First-principles data

orthorhombic VWS₄ [Cmm2, No. 35] / rev-vdW-DF2 / atomic volume 18 Å³ per atom
rhombohedral BiAlO3 [R3c], +2% biaxial strain in the (10-10) plane / MACE-MPA-0 (machine-learned potential) / atomic volume 12 Å³ per atom
monoclinic Pb₂LiRbS₃ [Cm, No. 8] / PBEsol / ρ 4.639 g cm⁻³ / mean nearest-neighbour distance 2.603 Å / length of lattice vector a 13.75 Å / b 4.219 Å / cell length c 7.628 Å / β angle of the conventional unit cell 102.6 deg
monoclinic CdAg₂SiSe₂Te₂ [Cm, No. 8] / HSE06 / atomic volume 29 Å³ per atom
orthorhombic Ni₃Sr₄Sb [Pmm2, No. 25] / r2SCAN+rVV10 / ΔHf -0.2 eV/atom
tetragonal AgGdS₂ [I4₁md, No. 109] / HSE06 / net spin moment 1.8 μB/atom
hexagonal Pt₂W₃ [P6₃/mmc, No. 194] / SevenNet-0 (machine-learned potential) / min. optical phonon freq. at Γ (imag. as negative) 41.76 cm⁻¹
cubic VS₂ [Pa3̄, No. 205] / r2SCAN+D3(BJ) / atomic volume 17 Å³ per atom
rhombohedral InCaAsS [R3m, No. 160] / PBEsol (remark: without LO-TO splitting) / highest phonon wavenumber at q = 0 (without LO–TO splitting) 284 cm⁻¹
trigonal ordered InP₀.₅As₀.₅ [P3̄m1, No. 164] / r²SCAN / ρ 6.279 g cm⁻³ / mean nearest-neighbour distance 2.787 Å / length of lattice vector a 3.925 Å / cell length c 26.60 Å / average first-shell bond length around the In site 2.889 Å
rhombohedral MgCo₂RhSc₄ [R3̄m, No. 166], at the lattice parameters of Sc₄RhCo₂Zn / HSE06 / calculated Eg 0.0 eV
tetragonal InPt₃ [I4/mmm, No. 139], +1.6% uniaxial deformation along [110] / r²SCAN / near-Fermi-level density of states (DOS, window half-width ≈ 0.2 eV) 0.833 states/eV per atom / average vF 3.533 10⁵ m/s / strain energy 1.640 meV per atom / axial stress under uniaxial loading (tensile positive) 1.913 GPa
orthorhombic Cr₂Sr₂O₅ [Pmmm, No. 47], nonmagnetic calculation / PBEsol (remark: doubtful) / near-Fermi-level density of states (DOS, window half-width ≈ 0.2 eV) 0.704 states/eV per atom
monoclinic Ca₄H₆BrCl [C2/m, No. 12], -3% uniaxial deformation along [010] / r²SCAN / atomic volume 14 Å³ per atom
rhombohedral Ag₃Pt₅ [R3̄m, No. 166] / HSE06 (remark: doubtful) / near-Fermi-level density of states (DOS, window half-width ≈ 0.2 eV) 0.386 states/eV per atom
trigonal Sn₂BO₃Br [P321, No. 150], at the lattice parameters of Pb₂BO₃Br / AM05 / elastic constant C33 26.72 GPa / elastic constant C44 6.97 GPa / νH 0.287 / polycrystalline longitudinal sound velocity 3.003 km s⁻¹ / speed of sound (shear waves, polycrystal) 1.643 km s⁻¹ / θD from elastic constants 197.4 K
stannite ZnCu₂SiTe₄ [I4̄2m, No. 121], -1.5% (110) biaxial strain / r²SCAN / strain energy 4.371 meV per atom / avg. in-plane stress (+ = tension) -1.699 GPa
rhombohedral ZrMg₂SiO₆ [R3, No. 146] / TPSS (remark: doubtful) / hole eff. mass (directional harmonic avg.) 3.117 m_e
tetragonal Bi₄PbSnBe₂ [I4̄, No. 82] / r²SCAN / near-Fermi-level density of states (DOS, window half-width ≈ 0.2 eV) 0.102 states/eV per atom
tetragonal Sn₄NiPd [P4/mmm, No. 123] / SevenNet-l3i5 (machine-learned potential) / elastic constant C44 9.60 GPa / νH 0.410 / polycrystalline longitudinal sound velocity 3.417 km s⁻¹ / speed of sound (shear waves, polycrystal) 1.337 km s⁻¹ / θD from elastic constants 160.6 K
monoclinic W₂Ta₅ [C2/m, No. 12] / PBEsol / near-Fermi-level density of states (DOS, window half-width ≈ 0.2 eV) 0.916 states/eV per atom / Hill-averaged shear modulus GH 81.38 GPa / Young's modulus E in the Hill approximation 218.7 GPa / νH 0.344 / polycrystalline longitudinal sound velocity 4.391 km s⁻¹ / speed of sound (shear waves, polycrystal) 2.142 km s⁻¹
monoclinic Sn₃In₅AuNi₃ [Cm, No. 8] / HSE06 / ΔHf -0.2 eV/atom
Tl2AsGeH [P21/m] / mBEEF / near-Fermi-level density of states (DOS, window half-width ≈ 0.2 eV) 0.182 states/eV per atom
triclinic SnZnCu₂S₂Se₂ [P1, No. 1] / PET-OMat-S (machine-learned potential) / atomic volume 22 Å³ per atom
tetragonal Ag₂Au₅V [I4/mmm, No. 139] / SevenNet-0 (machine-learned potential) (remark: without LO-TO splitting) / highest phonon wavenumber at q = 0 (without LO–TO splitting) 125 cm⁻¹
trigonal B₄P₃As [P3m1, No. 156] / PBEsol / hole eff. mass (directional harmonic avg.) 0.336 m_e / Hill-averaged shear modulus GH 153.7 GPa / Young's modulus E in the Hill approximation 350.4 GPa / elastic constant C11 390.0 GPa / elastic constant C12 62.65 GPa
HfAgZn2 [Fm-3m] / N12 / K0 112 GPa
tetragonal InSnO₄ [I4̄m2, No. 119] / optB88-vdW / atomic volume 15 Å³ per atom
monoclinic Cs₂H₂Te [C2/c, No. 15], -1% (010) biaxial strain / MS-PBEl / calculated min. direct gap 3.267 eV
rhombohedral TbNaO₂ [R3̄m, No. 166] / MACE-MPA-0 (machine-learned potential) / atomic volume 14 Å³ per atom
cubic InCo [Pm3̄m, No. 221] / LDA+SOC / net spin moment 0.1 μB/atom
monoclinic V₃TaB₄ [Pm, No. 6] / BEEF-vdW / calculated Eg 0.0 eV